Within HSE06, NaCaOF (P4/mmm) is found to have a computed band gap of 5.16 eV.
Cs2KNaSe2 (Ibam) was studied in r2SCAN+rVV10, where its field gradient Vzz (Se) equals 3.51 ×10²¹ V/m² and its field gradient's asymmetry (Se) equals 0.70.
Within r²SCAN, GdPtF7 (P21/c) is found to have a mean Bader charge (Gd) of 2.41 e, a mean Bader charge (Pt) of 2.10 e and a mean Bader charge (F) of -0.64 e.
Within r²SCAN, ScMn3Si2 (P6/mmm) is found to have a computed band gap of 0.00 eV.